Computed values

When Sn5GeSi3C3 [Cm] (-1% biaxial strain in the (010) plane) is calculated with PBEsol+D3(BJ), the electronic density of states near the Fermi level (within about 0.4 eV) is 0.117 states/eV per atom. We ran WC on FeBe3 [P4/mmm] (+0.8% uniaxial deformation along [110]) (remark: not the ground state) and found that its electronic density of states near the Fermi level (within about 0.4 eV) is 0.526 states/eV per atom and its highest spin moment of any atom is 1.037 Bohr magnetons. When PtSiGe [Pmn21] is calculated with WC, the electronic density of states near the Fermi level (within about 0.4 eV) is 0.368 states/eV per atom. We ran r²SCAN on Rh3P2 [P-4m2] and found that its electronic density of states near the Fermi level (within about 0.4 eV) is 0.511 states/eV per atom.